Calculated properties

According to transition-state theory on HSE06-D3(BJ)//r2SCAN+rVV10, the reaction O-H* + Mo(PhEt)2 → O-Mo(PhEt)(PhEt·H)* (Mo(PhEt)2 = bis(ethylbenzene)molybdenum) at a full inhibitor layer of acetic acid (bound by AcOH + OH* → C2H3O2* + H2O; 3.4 per nm²), less one molecule per cell, on amorphous SiO₂ surface bearing 4.1 OH groups per nm² (1.45 nm² surface unit cell, gas-phase pressure of 10 Pa) (remark: not checked against measurements; a structure isn't fully relaxed; an unconfirmed saddle; one patch of a glass that a learned potential made; the slab has a lower form; with estimated vibrations) has a log10 of the rate constant from the adsorbed state in s⁻¹ at 250 °C of -9.9.